tetragonal (P42/nmc) ZrO2 with Y on 12.5% of the cation sites and compensating vacancies on 3.12% of the O sites, with the dopants filling adjacent cation planes in turn, normal to the polar phase's a axis (stress-free, Zr28Y4O62 cell) was studied in r2SCAN+rVV10, where its V per cation equals 33.99 Å³.
Interstitial Cu (Cu_i) in Al2Cu (#140) was studied in PBEsol (remark: not checked against measurements), where its effective defect formation energy in the stoichiometric compound at 300 °C equals 1.21 eV.
A Mo interstitial (Mo_i) in baddeleyite-type HfO2 (charge +1, spin 1/2, about C1 symmetry, nucleus: O with 4 Hf at 2.14 to 2.36 Å, 2.82 Å from the atom with the most spin) was studied in DD-PBE0 on HSE06 geometries, where its isotropic hyperfine interaction with the oxygen-17 nucleus equals -25.6 MHz, its anisotropic ¹⁷O hyperfine coupling constant b (A∥ = a + 2b) equals -5.91 MHz, its eQV_zz/h at the ¹⁷O nucleus equals 0.64 MHz and its spin density integrated over the atom's Voronoi cell equals 0.050 electrons.
Within r2SCAN+rVV10, single Bi atom on free-standing ML 1T-ZrS2 with a top-bottom S vacancy pair at the shortest possible separation (in its adsorbed configuration) is found to have a net Bader charge of Bi of -0.87 e and a nearest-neighbor Bi–Zr distance of 2.92 Å.
dissociative electron capture by gaseous ReO3(NH2) to give ReO2(NH2)⁻ and atomic oxygen was studied in CCSD(T)//ωB97X-D3(BJ) (remark: not checked against measurements; a large triples correction), where its thermodynamic energy threshold E_thr at 0 K equals 4.26 eV.
A C atom (in a molecule with no bond to the surface; bonded to 2 H, N and C; one of 8 alike) of intact adsorbed Hf(NEt2)4 on α-cristobalite SiO2(101) with 4.9 Q³ silanols/nm² (coverage = 0.61/nm2) was studied in PBEsol ΔSCF on r2SCAN+rVV10 geometries (remark: not checked against measurements; at best metastable, as a reacted form is lower), where its core-level C 1s binding-energy shift (relative to C bonded to 2 H, N and C in gaseous Hf(NEt2)4) equals 0.37 eV.
CH3C(ads) on Ru(0001) (simulation cell of 1.02 nm² in the surface plane) was studied in rev-vdW-DF2, where its Φ(θ = 1.0 nm⁻²) equals 4.95 eV, its mean atoms-in-molecules (Bader) net charge per adsorbate at 1.0 per square nanometre equals -0.41 e, its Φ(θ = 2.9 nm⁻²) equals 4.42 eV, its mean atoms-in-molecules (Bader) net charge per adsorbate at 2.9 per square nanometre equals -0.43 e, its Φ(θ = 3.9 nm⁻²) equals 4.21 eV and its mean atoms-in-molecules (Bader) net charge per adsorbate at 3.9 per square nanometre equals -0.44 e.
gas-phase negative ion formation via e⁻ + ZrOI2 → ZrOI + I⁻ was studied in PBE0-D3(BJ)//ωB97X-D3(BJ) (remark: not checked against measurements), where its thermodynamic energy threshold E_thr at 0 K equals 0.65 eV.
Within r2SCAN, a Sb dopant on a Sr site (Sb_Sr) in cubic TiSrO3 is found to have a minimum Sb–O interatomic distance in charge state +3 of 2.04 Å, a displacement of Sb from the lattice site in charge state +3 of 0.67 Å, a minimum Sb–O interatomic distance in charge state +1 of 2.10 Å and a displacement of Sb from the lattice site in charge state +1 of 0.66 Å.
Within ωB97M-V/C-PCM//B3LYP-D4, the aqueous reaction SiH2F(GeH3) + H2O → SiH2F(OH) + GeH4 (undissociated molecules at 1 mol/L in pure water, no explicit solvent) (remark: checked against only a few measurements) is found to have a Gibbs free energy of reaction at 25 °C of -109.7 kJ/mol.
Ta-doped m-ZrO2 (space group P21/c), 12.5% Ta and 3.12% charge-compensating vacancies on the cation sites (cell and ions relaxed to zero stress, single Zr27Ta4O64 SQS cell) was studied in HSE06 (remark: not checked against measurements), where its ε_∞ (mean) equals 4.54.
Within LAK on r2SCAN geometries, a Zn atom (bonded to 4 O; 2.46 Å from the defect) at interstitial H (charge -1; as H on metal; nearest metals Zn at 1.6 Å, Zn at 2.0 Å, Zn at 2.5 Å, Zn at 2.7 Å and Zn at 3.1 Å) in a-In–Ga–Zn–O with cation ratio In:Ga:Zn = 1:1:4 (remark: such values missed their lab check; a learned potential made the glass; usually not the lowest form at this charge) is found to have a ⁶⁷Zn NQCC (C_Q) of 13.6 MHz.